DFT results

Crystal	System	Functional	Remark	Result
a free-standing (101) film of 5 cation layers cut from tetragonal (P42/nmc) ZrO2	indexed on a 3.6 × 3.6 × 5.2 Å cell, with 3 NH3 taken up on each face per 45 Å² cell	r2SCAN on r2SCAN+rVV10 geometries	not checked against measurements	energy of the crystal that it was cut from relative to the bulk monoclinic (P21/c) phase 79.8 meV per cation
slab model of the orthorhombic Pca21 Hf0.5Zr0.5O2 (101) surface (free-standing, 8 cation layers)	polar axis along c, alternating Hf/Zr layers, 3 F⁻ added to the positive face and 3 F substituted for O on the negative face per 1×2 cell (74 Å²)	one-shot HSE06 on r2SCAN+rVV10 orbitals and geometries	not checked against measurements	energy of the crystal that it was cut from relative to the bulk monoclinic (P21/c) phase 66.1 meV per cation; change in ionisation energy from the bare film (from the bulk band edge, mean of both faces) 0.78 eV
T-phase (P42/nmc) HfO2 (110) film with 6 layers of metal ions and vacuum on both sides	Miller indices referred to a 3.6 × 3.6 × 5.2 Å cell, NH substituted for O, 1 per 26 Å² surface cell on each side	LDA on r2SCAN+rVV10 geometries	not checked against measurements	energy of the crystal that it was cut from relative to the bulk monoclinic (P21/c) phase 114.6 meV per cation